{"compound": "aqueous equilibrium [Ce(H2O)8]³⁺ + C2H4O7P2⁴⁻ ⇌ [Ce(C2H5O7P2)(OH)(H2O)5]⁻ + 2 H2O", "system": "ligand, in any protonation state: 1-hydroxyethane-1,1-diphosphonate", "method": "ωB97M-V/SMD//B3LYP-D4 with no outer waters", "remark": "this method missed its lab check; the method's mean absolute error on like measurements is 8.1 log units", "log stability constant (log₁₀ K) at 25 °C": 27.2, "ΔG°_rxn(25 °C) [kJ/mol]": -155.5}
{"compound": "one Li atom on defect-free freestanding single-layer 1T-HfS2", "method": "RPBE on r2SCAN+rVV10 geometries", "remark": "the same calculation in r2SCAN+rVV10 missed its lab check; may not be converged", "saddle-point energy for permeation relative to the free atom [eV]": 1.04}
{"compound": "5-layer MoS2 with AbA BcB AbA BaB AcA stacking", "system": "atomic planes listed from the bottom, A/B/C for anions and a/b/c for cations", "method": "rev-vdW-DF2", "remark": "not checked against measurements", "lattice parameter fixed to that of the isolated monolayer [Å]": 3.163, "areal binding energy per interlayer interface [meV Å⁻²]": 22.68, "electrostatic potential offset between vacuum plateaus (top minus bottom) [mV]": -63.0, "2D sheet polarization normal to the plane (positive toward the top) [pC/m]": -0.558}
{"compound": "*SiHBr3 → *SiHBr2 + *Br on NbSi2(10-12) (Si-terminated)", "method": "harmonic transition-state theory on r2SCAN+rVV10//rev-vdW-DF2", "remark": "the same calculation in rev-vdW-DF2 missed its lab check on barriers; a lower path, on which other bonds change too, may exist; further bonds break past the saddle", "log10(k_f/s⁻¹) at 200 °C": 9.1, "log10(k_f/s⁻¹) at 300 °C": 9.6, "log10(k_f/s⁻¹) at 400 °C": 10.0, "log10 of the reverse rate constant in s⁻¹ at 300 °C, per site at unit coverages": -1.8, "log₁₀ of the surface reaction probability per collision from the gas phase at 300 °C": -3.3}
{"compound": "wurtzite Al0.75Sc0.25N with La on 8.33% of the cation sites", "system": "(0001) film at -2% biaxial strain, one quasi-random Al32Sc12La4N48 cell", "method": "r2SCAN+rVV10", "remark": "this method missed its lab check", "ion-clamped dielectric constant perpendicular to c": 5.28, "high-frequency dielectric constant parallel to the c axis": 5.42}
{"compound": "Kr–Bi pair (neutral atoms, isolated)", "system": "minimum-energy electronic state among those found", "method": "scalar-relativistic r2SCAN", "energy of the highest occupied orbital at an internuclear distance of 0.8 Å [eV]": -2.90, "energy of the highest occupied orbital at an internuclear distance of 0.9 Å [eV]": -2.90, "energy of the highest occupied orbital at an internuclear distance of 1 Å [eV]": -3.01, "energy of the highest occupied orbital at an internuclear distance of 1.1 Å [eV]": -3.12, "energy of the highest occupied orbital at an internuclear distance of 1.2 Å [eV]": -3.20, "energy of the highest occupied orbital at an internuclear distance of 1.3 Å [eV]": -3.24}
{"compound": "cyclo[C(CHCH)CHCHCHCH]* → cyclo[C(CHCH)CCHCHCH]* + H* on Rh(211)", "method": "RPBE//rev-vdW-DF2", "remark": "not checked against measurements", "reaction energy with each species adsorbed separately [eV]": 0.29}
{"compound": "the reaction CHNH* → CH* + NH* on Al-terminated γ-TiAl(110)", "method": "r2SCAN+rVV10//rev-vdW-DF2", "remark": "not checked against measurements; the slab's lower magnetic state isn't used", "reaction energy with each species adsorbed separately [eV]": -1.47}
{"compound": "non-crystalline In–Ga–Zn oxide with [In]:[Ga]:[Zn] = 3:1:1", "system": "In atom (neighbours O at 2.03, 2.08, 2.20 and 2.36 Å; H at 1.86 Å; nearest metal In at 3.09 Å; 1.86 Å from the defect) at an O vacancy holding two H (charge +2; as one H on metal and a hydroxyl; the missing O was bonded to 2 In and 2 Zn; nearest metals In at 2.0 Å, Zn at 2.2 Å, In at 2.4 Å, Zn at 2.7 Å and Zn at 3.1 Å)", "method": "HSE06 on r2SCAN geometries", "remark": "such values missed their lab check, which had only other elements; a learned potential made the glass", "nuclear quadrupole interaction constant C_Q(¹¹⁵In) [MHz]": 332, "electric field gradient asymmetry parameter": 0.86}
{"compound": "amorphous In-Ga-Zn oxide (In:Ga:Zn = 2:1:1)", "system": "O atom (bonded to 1 In and 2 Ga at 1.83 to 2.12 Å), defect-free, quenched sample 4", "method": "DFT (r2SCAN)", "remark": "such values missed their lab check; a learned potential made the glass", "¹⁷O quadrupole coupling C_Q (eQV_zz/h) [MHz]": 3.95, "electric field gradient asymmetry parameter": 0.65}
{"compound": "non-crystalline In-Zn oxide of metal composition In:Zn = 1:5", "system": "Zn atom (bonded to 4 O at 1.91 to 2.12 Å), pristine structure from quench run 2", "method": "r2SCAN with semicore states", "remark": "such values missed their lab check; a learned potential made the glass", "electric quadrupole interaction constant C_Q(⁶⁷Zn) [MHz]": 26.4}
{"compound": "Si28B6P4O75 model of BPSG with three B and two P for every 14 Si", "system": "reaction B-O + H2O → B-OH + H-O of one molecule with one B-O bond, single representative site, bond length 1.35 Å, bond angle 142° at the leaving O, nearest neighbors 3 O for the attacked B and 1 B and 1 Si for the leaving O", "method": "r2SCAN+rVV10", "remark": "not checked against measurements; the glass is a bond-switching model", "insertion energy of the intact molecule from the gas phase to a site beside the bond in the empty glass [eV]": -0.58}
{"compound": "AlN(10-10), with one OH on each top Al and one H on each top N, after adsorbing 8.6 HCl per nm²", "system": "in-plane supercell area: 0.93 nm2", "method": "RPBE//r2SCAN+rVV10", "remark": "a rebuilt layer, which a real surface needn't reach; the starting surface has a lower form", "modification-induced vacuum level shift, measured against the potential deep inside the slab [eV]": 1.49}
{"compound": "gas-phase reaction InBr3(NCMe) → InBr3 + MeCN", "system": "NCMe: acetonitrile", "method": "ωB97M-V//PBE0-D3(BJ)", "remark": "this method missed its lab check", "DH_298 (bond dissociation enthalpy) [kJ/mol]": 79.3, "ΔG_r at 298 K and 1 bar [kJ/mol]": 40, "ΔG_r at 500 K and 1 bar [kJ/mol]": 11, "ΔG_r at 700 K and 1 bar [kJ/mol]": -18}
{"compound": "4H-SiC", "system": "silicon monovacancy complexed with carbon on the silicon site, 4H polytype, charge -3, spin 1/2, on the hexagonal site of Si and the quasi-cubic site of Si, about Cs symmetry, nucleus: Si with 4 C at 1.87 to 1.89 Å, 4.64 Å from the atom with the most spin, mean of 2 alike", "method": "r2SCAN on HSE06 geometries", "remark": "the isotropic part lacks core polarization", "isotropic hyperfine interaction with the ²⁹Si nucleus [MHz]": -9.64, "silicon-29 dipolar hyperfine coupling constant (A∥ − A_iso)/2 [MHz]": -1.55}
{"compound": "decomposition COH* → CO* + H* over Ni-terminated δ-Ni2Si(100), indexed with b < a < c", "method": "r2SCAN+rVV10//rev-vdW-DF2", "remark": "the same calculation in rev-vdW-DF2 missed its lab check", "activation energy from the adsorbed reactant [eV]": 0.61}